According to r2SCAN+rVV10, a free-standing graphene sheet with one Ne atom on it and a V6 pore (one missing hexagon) whose 6 edge atoms are replaced by O (in the physisorbed state) has a distance along the surface normal from the sheet mid-plane of 1.33 Å, a lateral offset from the center of the defect of 0.01 Å, a partial charge on Ne (Bader) of -0.01 e, a closest Ne···O contact distance between guest and sheet of 3.12 Å, a maximum atomic displacement in the sheet of 0.00 Å and a M_tot (spin) of 0.00 μB.

According to PBEsol on HSE06 geometries, a S atom occupying an O lattice site in InGaZnO₄ in P2/m (Ga and Zn ordered in rows, charge +3, spin 1/2, on the O site with 3 In and 1 Zn at a mean 2.12 Å, about C1 symmetry) (remark: this charge is never the stable one) has a spin population summed over all Ga atoms of 0.00 electrons, a spin population summed over all In atoms of 0.02 electrons, a spin population summed over all O atoms of 0.48 electrons, a spin population summed over all S atoms of 0.44 electrons and a spin population summed over all Zn atoms of 0.05 electrons.

According to ωB97M-V/SMD//B3LYP-D4, the reaction Si(SiH₃)₂(OH)-SiH₃ + HF (Si-Si cleavage, aqueous, Si cluster model) (1 further explicit water, etchant at 1 mol/L, associative path) (remark: this method missed its lab check; the change with temperature is unreliable; a lower path may exist) has an overall free-energy barrier ΔG‡ (80 °C, largest climb from the reactants or any earlier minimum) of 145.5 kJ mol⁻¹ and a log10 of the Eyring rate constant per bond (s⁻¹) at 80 °C and 1 M etchant of -8.7.

According to DFT-LDA, the α-PbO₂ phase of TiO₂ with 4 germanium in place of titanium per 8 formula units (one quasi-random structure, cell and atomic positions fully optimized) (remark: the same calculation in r2SCAN+rVV10 missed its lab check; these methods wrongly put other TiO2 phases below rutile; the α-PbO2-type cell's phonons weren't tested) has an energy relative to rutile of 0.2 meV per formula unit.

According to PBEsol on HSE06 geometries, substitutional Au next to H in an interstitial position in Si (charge 0, spin 1, about Cs symmetry, nucleus: Si with 4 Si at 2.35 to 2.36 Å, 3.77 Å from the atom with the most spin, mean of 2 alike) (remark: the ground state is unsure) has a net spin within the atom's Voronoi cell of 0.039 electrons.

At the r2SCAN molecular dynamics level, a knocked-on arsenic atom in GaAs in F-43m (struck atom bonded to 4 Ga, 17.2 eV transferred, single event, 144 atoms per cell, 0 K, initial momentum along [0.32 -0.48 1], 26° off the direction to a bonded atom, Ga lying 2.2 Å downrange at a lateral offset of 1.1 Å) shows a recoil atom displacement after 677.38 fs of 1.72 Å and a recoil atom displacement after 1012.48 fs of 0.64 Å.

At the r2SCAN+rVV10 level, adsorbed O₃ on bare Cu(100) (not dissociated, surface concentration 0.99E14 cm-2) (remark: at best metastable, as a reacted form is lower in r2SCAN+rVV10) shows an energy cost of deforming the surface to its adsorbed geometry of 0.15 eV, a molecular deformation energy on adsorption of 1.24 eV, an interaction energy (E_int) of the distorted fragments, adsorbate and surface of -5.09 eV, a nonlocal dispersion component of E_ads of -0.23 eV, a ZPE change on adsorption of 0.03 eV and an ω_max of the adsorbate (harmonic) of 820 1/cm.

According to HSE06 ΔSCF on r2SCAN geometries, an O atom (neighbours Ga at 1.84 Å (which has 4 O), Ga at 1.86 Å (4 O), Zn at 1.99 Å (4 O); 2.53 Å from the defect) at an O vacancy holding one H (charge -1; as H on metal; the missing O was bonded to 3 Ga and 1 Zn; nearest metals Ga at 2.0 Å, Ga at 2.2 Å, Ga at 2.4 Å, Zn at 2.4 Å and Ga at 3.0 Å) in amorphous In-Ga-Zn oxide (In:Ga:Zn = 1:3:2) (remark: not checked against measurements; a learned potential made the glass; it may ionize in a larger cell; metals trap two of the electrons, and in HSE06 such forms are almost never as stable as charge +1; includes a lasting rearrangement of the glass; without the cell's charged background, about 0.2 eV higher per unit of positive charge) has an O 1s binding energy relative to the average for oxygen in the defect-free film of 0.38 eV.